- rhombohedral CsNa₂InCl₆ (R3): B3PW91 calculated smallest direct gap 5.420 eV
- rhombohedral BaPdCuSi (R3m): DFT-PBEsol (remark: without LO-TO splitting) top optical phonon 312 cm⁻¹
- monoclinic MgTa₂S₆ (C2/m): DFT-PBEsol static permittivity 16.7
- trigonal CaZnOS (P3m1): G0W0+BSE refractive index at 589 nm with excitons 2.210
- rhombohedral NiZrO₃ (R3̄), +1.5% biaxial strain in the (10-10) plane: DFT-r2SCAN volume 11.5 Å³ per atom
- orthorhombic TaZrC₂ (Pmmn): DFT-r2SCAN resistivity at 300 K 21.2 μΩ cm
- rhombohedral SnGe₃SSe₃ (R3m): DFT-r2SCAN (remark: doubtful: it relaxed to a cell whose proportions differ from the given one's by over 8%) volume 24.2 Å³ per atom
- rhombohedral Ta₄W (R3̄m): DFT-r2SCAN volume 17.5 Å³ per atom
- tetragonal Mo₂Ag₂Cu (I4mm), +2.4% uniaxial strain along [001]: DFT-PBEsol volume 15.0 Å³ per atom
- monoclinic Na₂ScMnSe₄ (P2/m): M06-SX calculated band gap 0.00 eV
- orthorhombic HfMoGe (Pnma), -1% biaxial strain in the (010) plane: DFT-HSE06 calculated band gap 0.00 eV
- orthorhombic BeZn₄Se₃Te₂ (Imm2), -1% uniaxial strain along [010]: r2SCAN+SOC volume 23.7 Å³ per atom
- orthorhombic BaPdGe₃ (Fmm2): PET-OMat-S (machine-learned potential) volume 22.4 Å³ per atom
- monoclinic InAu₂Bi (Pm), at 2 GPa: DFT-r2SCAN lowest optical phonon at the zone centre (negative if imaginary) 27.19 cm⁻¹
- WNi2 (Cmcm): MS2 density of states within about 0.2 eV of the Fermi level 0.426 states/eV per atom
- tetragonal Mg₂PtCu (I4/mmm), on the lattice of Mg2PtPd: DFT-r2SCAN resistivity times mean free path, ρλ (in the basal plane) 9.199 10⁻¹⁶ Ω m², resistivity times mean free path, ρλ (along c) 8.859 10⁻¹⁶ Ω m²
- YCo2P2 (I4/mmm), -1.6% biaxial strain in the (100) plane: SevenNet-l3i5 (machine-learned potential) (remark: without LO-TO splitting) top optical phonon 395 cm⁻¹
- trigonal Ga₄Bi₂AsSb (P3m1): DFT-r2SCAN lowest optical phonon at the zone centre (negative if imaginary) 27.43 cm⁻¹
- orthorhombic Mg₂Cd₂ZnSe₅ (Imm2): DFT-r2SCAN lowest optical phonon at the zone centre (negative if imaginary) 36.53 cm⁻¹, mean lattice thermal conductivity at 300 K 5.964 W/(m K), mean lattice thermal conductivity at 300 K with a single isotope of each element 6.147 W/(m K)
- orthorhombic SrNiAuZn₂ (Cmcm): AM05 energy of formation -0.29 eV per atom
- ZnAl₂O₄ spinel, -1.5% biaxial strain in the (001) plane: DFT-PBEsol energy relative to the unstrained cell 4.013 meV/atom, mean in-plane stress, positive in tension -4.354 GPa
- rhombohedral KLi₂Sb (R3̄m): HSE12 volume 27.6 Å³ per atom
- monoclinic NaCu₂Ag₃Cl₆ (C2): DFT-r2SCAN energy of formation -0.81 eV per atom
- IrPtCuGa (F-43m): DFT-HSE06 (remark: without LO-TO splitting) top optical phonon 216 cm⁻¹